DFT results

formula  space group  theory  result
tetragonal BaAl2Si2  I4/mmm  r²SCAN  share of sunlight that a flat surface absorbs 57 %; plasmonic quality −ε1/ε2 at 532 nm 0.00; reflectance at 532 nm 47 %; transmittance of daylight through a film 10 nm thick 25 %; contrast of the reflectance between polarisations at 532 nm 2 points
cubic ThRh3C  Pm-3m  r²SCAN  share of sunlight that a flat surface absorbs 54 %; plasmonic quality −ε1/ε2 at 633 nm 0.00; reflectance at 633 nm 41 %; transmittance of daylight through a film 10 nm thick 26 %
ThTe  Pm-3m  r²SCAN+rVV10  share of sunlight that a flat surface absorbs 50 %; plasmonic quality −ε1/ε2 at 633 nm 0.00; reflectance at 633 nm 42 %; transmittance of daylight through a film 10 nm thick 45 %; contrast of the reflectance between polarisations at 633 nm 0 points
cubic ZrPtGa  F-43m  r²SCAN  share of sunlight that a flat surface absorbs 57 %; plasmonic quality −ε1/ε2 at 633 nm 0.00; reflectance at 633 nm 39 %; transmittance of daylight through a film 10 nm thick 30 %
tetragonal LuPt2Si2  I4/mmm  r²SCAN  share of sunlight that a flat surface absorbs 41 %; plasmonic quality −ε1/ε2 at 633 nm 0.30; reflectance at 633 nm 54 %; transmittance of daylight through a film 10 nm thick 33 %; contrast of the reflectance between polarisations at 633 nm 6 points; ratio of the second-greatest to the greatest of the three principal plasma energies 0.82
Ti4CCl4  P-3m1  r²SCAN  share of sunlight that a flat surface absorbs 62 %; plasmonic quality −ε1/ε2 at 633 nm 0.00; reflectance at 633 nm 34 %; transmittance of daylight through a film 10 nm thick 39 %
hexagonal LiBa2Ge3  P6/mmm  r²SCAN  share of sunlight that a flat surface absorbs 62 %; plasmonic quality −ε1/ε2 at 300 nm 0.00; reflectance at 300 nm 37 %; transmittance of daylight through a film 10 nm thick 40 %; contrast of the reflectance between polarisations at 300 nm 13 points
orthorhombic LuGe2  Cmcm  r²SCAN+rVV10  share of sunlight that a flat surface absorbs 36 %; plasmonic quality −ε1/ε2 at 633 nm 0.43; reflectance at 633 nm 60 %; transmittance of daylight through a film 10 nm thick 30 %; contrast of the reflectance between polarisations at 633 nm 13 points; ratio of the second-greatest to the greatest of the three principal plasma energies 0.87
hexagonal SnTaSe2  P-6m2  r²SCAN+rVV10  share of sunlight that a flat surface absorbs 50 %; plasmonic quality −ε1/ε2 at 633 nm 0.13; reflectance at 633 nm 51 %; transmittance of daylight through a film 10 nm thick 45 %; contrast of the reflectance between polarisations at 633 nm 16 points; ratio of the second-greatest to the greatest of the three principal plasma energies 1
Ca2Pd2Ge  Fdd2  r²SCAN  share of sunlight that a flat surface absorbs 43 %; plasmonic quality −ε1/ε2 at 633 nm 0.36; reflectance at 633 nm 59 %; transmittance of daylight through a film 10 nm thick 36 %
tetragonal NaBa2Bi3  I4mm  r²SCAN+rVV10  share of sunlight that a flat surface absorbs 47 %; plasmonic quality −ε1/ε2 at 1064 nm 3.50; reflectance at 1064 nm 72 %; transmittance of daylight through a film 10 nm thick 56 %; contrast of the reflectance between polarisations at 1064 nm 63 points
YNiP  P63/mmc  r²SCAN  share of sunlight that a flat surface absorbs 53 %; plasmonic quality −ε1/ε2 at 633 nm 0.00; reflectance at 633 nm 48 %